Computed values

We ran PBE+D3(BJ) on WMoS₃Se (#8) (-3% biaxial strain in the (100) plane) and found that its volume per atom is 17.0 Å³/atom.